r²SCAN on r²SCAN+rVV10 geometries run on substrate-free ZrO2 film 5 cation layers thick, cut parallel to the (110) plane of the tetragonal P42/nmc crystal, indexed on a 3.6 × 3.6 × 5.2 Å cell, bare, held to its symmetry (remark: not checked against measurements; keeps its phase only while its symmetry is held) finished: surface formation energy (mean of both faces) = 1.96 J m-2, energy measured from that of the bulk P21/c monoclinic structure = 726.6 meV per cation, magnitude of the vacuum-level offset between the two faces = 0.00 eV
one-shot HSE06 on r²SCAN+rVV10 orbitals and geometries run on isolated slab with 6 metal-atom layers built from bulk ferroelectric Pca21 HfO2 in the (010) orientation, polar axis c, with 1 × (O replaced by 2 Cl) on each face per 26 Å² cell (remark: not checked against measurements) finished: surface formation energy (mean of both faces, relative to the crystal and free HCl and H2O at 0 K) = 1.15 J m-2, E_rel w.r.t. bulk monoclinic P21/c, HCl(g) and H2O(g) at 0 K = 385.8 meV per cation, E_rel of the parent crystal (reference: bulk monoclinic P21/c) = 71.9 meV per cation, ΔE per O → 2 Cl exchange vs. the bare slab (HCl in, H2O out, negative if favorable) = -1.294 eV, ΔIP vs. bare film (bulk VBM reference, mean of both surfaces) = 1.06 eV
one-shot HSE06 on r²SCAN+rVV10 orbitals and geometries run on 6-cation-layer free-standing (10-10) slab of hexagonal wurtzite GaN (P63mc), 2×1 cell, with 2 HCl taken up on each face per 33 Å² cell (remark: not checked against measurements) finished: surface formation energy (mean of both faces, relative to the crystal and free HCl at 0 K) = -0.89 J m-2, ΔE vs. bulk WZ (P63mc) + free HCl at 0 K = -153.0 meV per cation, binding energy per adsorbed HCl relative to the pristine film (negative for favorable binding) = -2.765 eV
LDA on r²SCAN+rVV10 geometries run on unsupported slab model of β-Ga2O3(001) built from 6 cation layers of the C2/m crystal, indexed on a 12.2 × 3.0 × 5.8 Å cell, 2×1 cell, with 5 H2O taken up on each face per 37 Å² cell (remark: the same calculation in r2SCAN+rVV10 missed its lab check) finished: surface formation energy (mean of both faces, relative to the crystal and free H2O at 0 K) = -1.78 J m-2, binding energy per adsorbed H2O relative to the pristine film (negative for favorable binding) = -1.619 eV
rev-vdW-DF2 run on orthorhombic Si2 Zr1 (Cmcm), (0 1 0) surface, outer planes as cut: Si/Zr/Si2/Zr at depths of 0.0/0.8/2.9/5.0 Å, axes: 3.7 × 14.8 × 3.7 Å (remark: not checked against measurements) finished: surface formation energy = 1.89 J m-2
rev-vdW-DF2 run on cubic Mo3 Si1 (Pm-3n), (2 1 1) surface, outer planes as cut: Mo2/Mo2/Mo2Si2/Mo2 at depths of 0.0/1.0/1.5/2.0 Å (remark: not checked against measurements) finished: surface formation energy (at mid-range chemical potentials) = 3.34 J m-2, surface formation energy (Si-poor limit) = 3.29 J m-2, surface formation energy (Si-rich limit) = 3.38 J m-2
RPBE//rev-vdW-DF2 run on cubic Co1 Si2 (Fm-3m), (3 3 1) surface, outer planes as cut: Co/Si/Si/Co at depths of 0.0/0.3/0.9/1.2 Å (remark: not checked against measurements) finished: surface formation energy (at mid-range chemical potentials) = 2.00 J m-2
r²SCAN+rVV10//rev-vdW-DF2 run on ZrAl3 (I4/mmm), (110) surface, outer planes as cut: Al4/Al2Zr2/Al4/Al2Zr2 at depths of 0.0/1.4/2.8/4.3 Å, axes: 4.0 × 4.0 × 17.3 Å (remark: not checked against measurements) finished: surface formation energy (at mid-range chemical potentials) = 1.53 J m-2
RPBE//rev-vdW-DF2 run on orthorhombic Pt1 Si1 (Pnma), (1 0 2) surface, outer planes as cut: Si/Pt/Si2/Pt at depths of 0.0/0.1/0.4/0.7 Å, axes: 5.7 × 3.6 × 6.0 Å (remark: not checked against measurements) finished: surface formation energy (at mid-range chemical potentials) = 1.28 J m-2
rev-vdW-DF2 run on orthorhombic Si1 Ti1 (Pnma), (0 1 1) surface, outer planes as cut: Si2/Si2/Ti2/Ti2 at depths of 0.0/0.6/1.4/2.1 Å, axes: 6.5 × 3.6 × 5.0 Å (remark: not checked against measurements) finished: surface formation energy (at mid-range chemical potentials) = 2.24 J m-2, surface formation energy (Si-poor limit) = 2.42 J m-2, surface formation energy (Si-rich limit) = 2.07 J m-2
LDA on r²SCAN+rVV10 geometries run on a free-standing (112) film of 8 cation layers cut from tetragonal (P42/nmc) Hf0.5Zr0.5O2, indexed on a 3.6 × 3.6 × 5.2 Å cell, Hf and Zr in alternate planes, with 4 H2O taken up on each face per 37 Å² cell (remark: the same calculation in r2SCAN+rVV10 missed its lab check; it may have no barrier to the lower form; only metastable) finished: surface formation energy (mean of both faces, relative to the crystal and free H2O at 0 K) = -1.11 J m-2
r²SCAN+rVV10 run on 10-cation-layer free-standing (11-20) slab of hexagonal wurtzite AlN (P63mc), in-plane lattice relaxed, with areas as cut, bare (remark: not checked against measurements) finished: surface formation energy (mean of both faces) = 2.74 J m-2, total energy with respect to the bulk wurtzite structure (space group P63mc) = 456.7 meV per cation, magnitude of the vacuum-level offset between the two faces = 0.00 eV
r²SCAN on r²SCAN+rVV10 geometries run on 8-cation-layer rutile (P42/mnm) TiO2(110) slab in vacuum, bare (remark: not checked against measurements) finished: surface formation energy (mean of both faces) = 0.64 J m-2, magnitude of the vacuum-level offset between the two faces = 0.00 eV
r²SCAN+rVV10//rev-vdW-DF2 run on Al3Ta (I4/mmm), (112) surface, axes: 3.8 × 3.8 × 8.6 Å (remark: not checked against measurements) finished: surface formation energy = 2.01 J m-2
RPBE//rev-vdW-DF2 run on orthorhombic Hf1 Si1 (Pnma), (2 0 1) surface, outer planes as cut: Hf/Hf/HfSi/Si at depths of 0.0/0.1/0.7/1.4 Å, axes: 6.9 × 3.8 × 5.2 Å (remark: not checked against measurements) finished: surface formation energy (at mid-range chemical potentials) = 2.33 J m-2
LDA on r²SCAN+rVV10 geometries run on free-standing θ-Al2O3(100) slab (C2/m) with 6 cation layers, indexed on a 11.8 × 2.9 × 5.6 Å cell, 2×1 cell, with 2 H2O taken up on each face per 33 Å² cell (remark: the same calculation in r2SCAN+rVV10 missed its lab check) finished: surface formation energy (mean of both faces, relative to the crystal and free H2O at 0 K) = -0.19 J m-2, binding energy per adsorbed H2O relative to the pristine film (negative for favorable binding) = -1.119 eV